Calculated properties

CoPtRu2Si5 [P3m1], on the lattice of CoPtNi2Si5 / r2SCAN+rVV10 / density of electronic states g(E) within roughly 0.2 eV on either side of the Fermi level 0.525 states/eV per atom
cubic PdPtFe₄ [F4̄3m], all spins aligned parallel / mBEEF / net magnetic moment μ 1.97 μB/atom
TbPtBi [F-43m] / PBEsol / net magnetic moment μ 1.98 μB/atom
C5H6N2O4 [P-1], at 3 GPa / r2SCAN+D3(BJ)-ATM (remark: doubtful) / electron effective mass m* 2.50 mₑ
YAuO2 [P63/mmc], +3% uniaxial strain along [11-20], other dimensions held / PET-OMAD-S+D3(BJ) (machine-learned potential) / energy relative to the unstrained structure 7.667 meV/atom / uniaxial stress σ (positive in tension) 5.003 GPa
Co2Ag2Ru [I4mm] / HSE03 / density of electronic states g(E) within roughly 0.2 eV on either side of the Fermi level 0.287 states/eV per atom / spin polarization near EF -12.87 % / highest spin moment of any atom 2.110 μ_B
Sc5AsS4 [Immm] / HSE06 / calculated Eg 0.00 eV
trigonal Sn₂ZrS₆ [P3̄1m] / vdW-DF2 / E_f -0.81 eV per atom